First-principles data

GGA-PBEsol run on PdNiSn4 (P4/mmm, no. 123) finished: frequency of the lowest Γ-point optical mode (negative values denote imaginary frequencies) = 70.91 cm⁻¹, phonon contribution to the basal-plane electrical resistivity at 300 K = 11.44 μΩ·cm, c-axis ρ_e-ph at 300 K = 11.80 μΩ·cm, electron-phonon coupling strength λ = 0.358, electronic MFP λ_e (T = 300 K) = 10.86 nm
BEEF-vdW run on Cs2PbCl2At2 (I4/mmm, no. 139), 3 GPa finished: frequency of the lowest Γ-point optical mode (negative values denote imaginary frequencies) = 21.57 cm⁻¹
r²SCAN run on Zn5HgO6 (C2/m, no. 12) finished: frequency of the lowest Γ-point optical mode (negative values denote imaginary frequencies) = 27.40 cm⁻¹
r²SCAN run on TaB (tantalum monoboride) (Cmcm, no. 63), uniaxially strained by +1.5% along [001] finished: frequency of the lowest Γ-point optical mode (negative values denote imaginary frequencies) = 168.4 cm⁻¹
r²SCAN run on ordered LiTlS0.5Te1.5 (C2, no. 5) finished: frequency of the lowest Γ-point optical mode (negative values denote imaginary frequencies) = 39.46 cm⁻¹
HSE run on In2Al3GaAs4P2 (Cm, no. 8), 1 GPa finished: frequency of the lowest Γ-point optical mode (negative values denote imaginary frequencies) = 42.79 cm⁻¹
GGA-PBEsol run on MgBeZn2S4 (P3m1) finished: frequency of the lowest Γ-point optical mode (negative values denote imaginary frequencies) = 56.26 cm⁻¹
HSE run on K2VI3F (Immm, no. 71) finished: frequency of the lowest Γ-point optical mode (negative values denote imaginary frequencies) = 34.45 cm⁻¹
LDA run on PdAuPtSn2 (P3m1, no. 156) finished: frequency of the lowest Γ-point optical mode (negative values denote imaginary frequencies) = 55.08 cm⁻¹
r²SCAN run on Mg2V2O7 (magnesium pyrovanadate) (P-1, no. 2), -3% biaxial strain parallel to (010) finished: frequency of the lowest Γ-point optical mode (negative values denote imaginary frequencies) = 77.35 cm⁻¹, mean electronic dielectric constant ε_∞ = 3.843, directionally averaged long-wavelength refractive index = 1.960
r²SCAN run on K2AgSbO4 (I-4), +1% biaxial strain in the (001) plane finished: frequency of the lowest Γ-point optical mode (negative values denote imaginary frequencies) = -27.14 cm⁻¹
GGA-PBEsol run on MgAg2GeSe4 (I-4), +1.6% uniaxial strain along [100], other dimensions held finished: frequency of the lowest Γ-point optical mode (negative values denote imaginary frequencies) = 22.76 cm⁻¹